Q: What does GGA-PBE give for GaCo2FeTi2 (Cmcm)?
A: The D(E) averaged from about 0.4 eV below to about 0.4 eV above EF is 1.142 states/eV per atom, the spin polarization near the Fermi level is -20.59 %, the maximum spin magnetic moment on a single atom is 1.825 μB and the energy relative to the composition-weighted average of Ti2Fe3Ga and Ti2Co3Ga in their P63/mmc forms is 13.88 meV atom⁻¹.

In the lab, bulk InP (F-43m) shows a band gap of 1.35 eV (300 K).
Q: What does DFT-LDA give for InP(110) (10.5 Å film)?
A: The computed Eg is 0.90 eV.

Q: What does GGA-PBEsol give for LiBiO3 (R-3c)?
A: The formation energy is -1.21 eV/atom.

Q: What does GW (G0W0@PBE) give for GaInAlScO6 (R3)?
A: The computed Eg is 4.78 eV.

Task: estimate the GGA-PBE result for SnHfC2 (Cm) (remark: doubtful).
Answer: average electron effective mass 2.24 m_e

Task: estimate the PET-OMAD-S (machine-learned potential) result for Nb2Sc2BC (Cm).
Answer: Voigt–Reuss–Hill shear modulus 38.58 GPa, VRH Young's modulus 102.7 GPa and isotropic Poisson ratio (VRH) 0.331

Task: estimate the GGA-PBEsol result for GaMnNi2(100) (I4/mmm) (5.6 Å film).
Answer: work function 4.53 eV

Task: estimate the GGA-PBE result for VNbO5(100) (Pmn21) (5.6 Å film).
Answer: surface energy σ 0.38 J m⁻²

Task: estimate the r²SCAN result for Ge3Sn (Pmn21).
Answer: atomic volume 25.7 Å³/atom

Q: What does GGA-PBEsol give for SnCuO2 (P4mm) (remark: doubtful)?
A: The D(E) averaged from about 0.2 eV below to about 0.2 eV above EF is 0.448 states/eV per atom.

Task: estimate the GGA-PBE result for MgHg2STe2(100) (Imm2) (4.5 Å film).
Answer: conduction band minimum below the vacuum level 4.11 eV

Task: estimate the GGA-PBEsol result for AlSc2Y2PN4(010) (Imm2) (9.1 Å film).
Answer: computed Eg 0.00 eV

Q: What does PET-OMat-S (machine-learned potential) give for a sheet of Ti2WSe3Te3?
A: The in-plane ⟨Y2D⟩ is 45.20 N/m.

Q: What does DFT-LDA give for ZrSi2(001) (Fddd) (11.2 Å film)?
A: The D(E) averaged from about 0.2 eV below to about 0.2 eV above EF is 0.469 states/eV per atom.

Q: What does GGA-PBEsol give for the (11-20) surface of ZrMoN2 (P-6m2) (6.0 Å film)?
A: The surface energy σ is 1.95 J m⁻².

Q: What does GGA-PBE give for GaIn3N4 (P-43m) (remark: doubtful)?
A: The Debye temperature ΘD from the average sound velocity is 406.8 K.

Task: estimate the GGA-PBEsol result for Nb2AsP (Pc).
Answer: avg. distance from P to its 6 NNs 2.557 angstrom and avg. distance from As to its 6 NNs 2.574 angstrom

Q: What does PET-OMat-S (machine-learned potential) give for the point defect Ag_Ca in ZnCaF4 (Cmmm) (1 in 4)?
A: The substitution energy is 8.47 eV.

Task: estimate the BLYP result for the point defect Zn_In in GaInO3 (R32) (25% Zn).
Answer: cell spin magnetic moment 1 μB and maximum spin magnetic moment on a single atom 0.149 μB

When SnS2 (P-3m1) is measured, the ionisation energy is 6.44 eV (single crystal, 300 K, slight surface contamination, possible band bending, XPS).
Task: estimate the HSE result for an ultrathin sheet of 2H-SnS2 (P-3m1) (2 layers).
Answer: ionization energy 7.32 eV

Task: estimate the GGA-PBEsol result for InCo2Sb(100) (P21) (4.9 Å film).
Answer: work function 4.37 eV

Task: estimate the GGA-PBE result for AlRbGeO4 (P63).
Answer: stiffness matrix element C44 24.96 GPa, isotropic Poisson ratio (VRH) 0.269, aggregate compressional wave velocity VP 5.261 km s⁻¹, polycrystalline transverse sound velocity 2.958 km s⁻¹ and Debye temperature ΘD from the average sound velocity 383.8 K

Q: What does DFT-LDA give for GeSi2N4(010) (P21/m) (7.4 Å film)?
A: The ionization energy is 6.18 eV.

Q: What does vdW-DF-C09 give for the (100) surface of SrAgCoAs2 (P4/nmm) (8.7 Å film) (remark: doubtful: it includes the strain energy of another functional's geometry)?
A: The surface energy σ is 1.24 J m⁻².